| Crystal | Space group | Theory | States at the Fermi level [per eV per atom] |
|---|---|---|---|
| Ta4CrRu3 | P4/mmm | r2SCAN | 0.73 |
| monoclinic La₃Cu₄Ga₂ | C2/m, #12 | r2SCAN | 0.75 |
| rhombohedral PdTe | R3m, #160 | r2SCAN | 0.42 |
| orthorhombic NbFeNiRu | Pmmm, #47 | r2SCAN | 0.50 |
| tetragonal YGa₆ | P4/nbm, #125 | r2SCAN | 0.14 |
| tetragonal YCu₄In₆ | I4̄2m, #121 | r2SCAN | 0.27 |
| orthorhombic Sc₃VC₃ | Cmcm, #63 | r2SCAN | 0.093 |
| Nb2PdPt3 | Pmm2 | r2SCAN | 0.57 |
| tetragonal Rh₃Pd | P4/mmm, #123 | r2SCAN | 1.44 |
| tetragonal Mg₄Sn₅ | I4/mmm, #139 | r2SCAN | 0.49 |
| Ba2Ca3InAl5 | P-6m2 | r2SCAN | 0.52 |
| tetragonal CrPt₆Ag | P4/mmm, #123 | r2SCAN | 0.97 |